Computed values

1. Nb₂Se₉ (#2), T/K = 300: r²SCAN+rVV10 lattice thermal conductivity within one 100 nm grain (a) 1.0 W/(m K), lattice thermal conductivity within one 100 nm grain (b) 0.84 W/(m K), lattice thermal conductivity within one 100 nm grain (c) 0.82 W/(m K)
2. ZnMoN₂ (#186), T/K = 600: DFT-r2SCAN lattice thermal conductivity within one 100 nm grain (a) 9.6 W/(m K), lattice thermal conductivity within one 100 nm grain (b) 9.6 W/(m K), lattice thermal conductivity within one 100 nm grain (c) 4.8 W/(m K)
3. ZnInPS (#160), T/K = 600: DFT-r2SCAN lattice thermal conductivity within one 100 nm grain (a) 3.2 W/(m K), lattice thermal conductivity within one 100 nm grain (b) 3.2 W/(m K), lattice thermal conductivity within one 100 nm grain (c) 2.9 W/(m K)
4. SrFe₂(SeO₃)₄ (#10), T/K = 600: r²SCAN+U lattice thermal conductivity within one 100 nm grain (a) 1.3 W/(m K), lattice thermal conductivity within one 100 nm grain (b) 2.1 W/(m K), lattice thermal conductivity within one 100 nm grain (c) 1.4 W/(m K)
5. CsLuSe₂ (#166), T/K = 300: r²SCAN+rVV10 lattice thermal conductivity within one 100 nm grain (a) 2.4 W/(m K), lattice thermal conductivity within one 100 nm grain (b) 2.4 W/(m K), lattice thermal conductivity within one 100 nm grain (c) 1.7 W/(m K)
6. CsAgF₃ (#140), T/K = 300: DFT-r2SCAN lattice thermal conductivity within one 100 nm grain (a) 1.1 W/(m K), lattice thermal conductivity within one 100 nm grain (b) 1.1 W/(m K), lattice thermal conductivity within one 100 nm grain (c) 2.3 W/(m K)
7. Sr₂LaCu₂GaO₇ (#46), T/K = 600: DFT-r2SCAN lattice thermal conductivity within one 100 nm grain (a) 1.3 W/(m K), lattice thermal conductivity within one 100 nm grain (b) 1.6 W/(m K), lattice thermal conductivity within one 100 nm grain (c) 2.0 W/(m K)
8. Ni₂V₂O₇ (#14), T/K = 300: r²SCAN+U lattice thermal conductivity within one 100 nm grain (a) 4.6 W/(m K), lattice thermal conductivity within one 100 nm grain (b) 5.0 W/(m K), lattice thermal conductivity within one 100 nm grain (c) 4.6 W/(m K)
9. CrVO4-type VPO₄ (#63), T/K = 600: r²SCAN+U lattice thermal conductivity within one 100 nm grain (a) 9.2 W/(m K), lattice thermal conductivity within one 100 nm grain (b) 6.3 W/(m K), lattice thermal conductivity within one 100 nm grain (c) 6.5 W/(m K)
10. SrGaTaO₅ (#15), T/K = 300: DFT-r2SCAN lattice thermal conductivity within one 100 nm grain (a) 3.2 W/(m K), lattice thermal conductivity within one 100 nm grain (b) 2.3 W/(m K), lattice thermal conductivity within one 100 nm grain (c) 3.2 W/(m K)
11. BaLaGa₃O₇ (#35), T/K = 300: DFT-r2SCAN lattice thermal conductivity within one 100 nm grain (a) 1.6 W/(m K), lattice thermal conductivity within one 100 nm grain (b) 1.5 W/(m K), lattice thermal conductivity within one 100 nm grain (c) 1.3 W/(m K)
12. Sr₂PtSnO₆ (#14), T/K = 600: DFT-r2SCAN lattice thermal conductivity within one 100 nm grain (a) 1.9 W/(m K), lattice thermal conductivity within one 100 nm grain (b) 1.9 W/(m K), lattice thermal conductivity within one 100 nm grain (c) 1.9 W/(m K)
13. Ba₂Pd(AsO₄)₂ (#12), T/K = 600: DFT-r2SCAN lattice thermal conductivity within one 100 nm grain (a) 1.1 W/(m K), lattice thermal conductivity within one 100 nm grain (b) 1.6 W/(m K), lattice thermal conductivity within one 100 nm grain (c) 1.1 W/(m K)
14. ScVSbO₆ (#15), T/K = 600: r²SCAN+U lattice thermal conductivity within one 100 nm grain (a) 3.1 W/(m K), lattice thermal conductivity within one 100 nm grain (b) 2.7 W/(m K), lattice thermal conductivity within one 100 nm grain (c) 2.3 W/(m K)
15. CuMg₂V₂O₈ (#14), T/K = 300: DFT-r2SCAN lattice thermal conductivity within one 100 nm grain (a) 4.7 W/(m K), lattice thermal conductivity within one 100 nm grain (b) 4.8 W/(m K), lattice thermal conductivity within one 100 nm grain (c) 4.2 W/(m K)
16. Mg₂HfZrN₄ (#10), T/K = 300: DFT-r2SCAN lattice thermal conductivity within one 100 nm grain (a) 5.0 W/(m K), lattice thermal conductivity within one 100 nm grain (b) 10 W/(m K), lattice thermal conductivity within one 100 nm grain (c) 8.0 W/(m K)